Simulation summary

MACE-MPA-0 (machine-learned potential) predicts that orthorhombic PbCdMgO4 in Imma, orthorhombic has a Cd2PbO4–Mg2PbO4 mixing energy (Fd-3m endmembers as reference) of 29.12 meV atom⁻¹. PBE+D3(BJ) gives MgCd3Pb2O8 in R-3m (remark: doubtful: it includes the strain energy of another functional's geometry) a Cd2PbO4–Mg2PbO4 mixing energy (Fd-3m endmembers as reference) of 24.14 meV atom⁻¹.